Calculations on C16H10ZnN4S4 (C2) (biaxially strained by +1% in the (010) plane) with rVV10 yield a hole conductivity effective mass (directional harmonic mean) of 4.213 mₑ, an energy difference ΔE with respect to the unstrained lattice of 0.132 meV atom⁻¹ and a mean biaxial stress (tension positive) of 0.158 GPa. With DFT-PBEsol, we obtain for K2PtBr6 (P4/mnc) (biaxially strained by +2.25% in the (001) plane) (remark: doubtful) a hole conductivity effective mass (directional harmonic mean) of 1.087 mₑ. With DFT (LDA), we obtain for W3Se2Te4 (P3m1) (ε = +1.6% along [1-100], all other strain components zero) (remark: doubtful: the gap is so narrow that the bands may be inverted) a hole conductivity effective mass (directional harmonic mean) of 0.634 mₑ. With DFT-PBEsol, we obtain for Al7NP6 (R3m) (lattice fixed to that of Ga7NP6) a hole conductivity effective mass (directional harmonic mean) of 0.389 mₑ. Calculations on C6H8B2O4 (P-1) with TM (remark: doubtful) yield a hole conductivity effective mass (directional harmonic mean) of 1.695 mₑ. With DFT-r2SCAN, we obtain for Sr2AuAsO6 (C2/m) (biaxially strained by +0.75% in the (010) plane) (remark: doubtful) a hole conductivity effective mass (directional harmonic mean) of 3.043 mₑ. With rVV10, we obtain for C14H12O8S4 (P-1) (+1.2% uniaxial strain along [100]) a hole conductivity effective mass (directional harmonic mean) of 2.115 mₑ, an energy difference ΔE with respect to the unstrained lattice of 0.019 meV atom⁻¹ and a σ (uniaxial, tension positive) of 0.170 GPa. With LAK, we obtain for BaBi2O4 (Fd-3m) (on the lattice of BaLu2O4) a hole conductivity effective mass (directional harmonic mean) of 1.879 mₑ. Calculations on C10H14N4NiO10 (P-1) with r2SCAN+rVV10 (remark: doubtful) yield a hole conductivity effective mass (directional harmonic mean) of 4.765 mₑ. With DFT-PBEsol, we obtain for Al6MoO12 (R-3) (remark: doubtful) a hole conductivity effective mass (directional harmonic mean) of 1.002 mₑ. Calculations on YSc2In2N5 (R3m) with DFT-r2SCAN yield a hole conductivity effective mass (directional harmonic mean) of 0.432 mₑ. Calculations on KHgPS4 (I-4) with DFT-r2SCAN (remark: doubtful) yield a hole conductivity effective mass (directional harmonic mean) of 2.760 mₑ.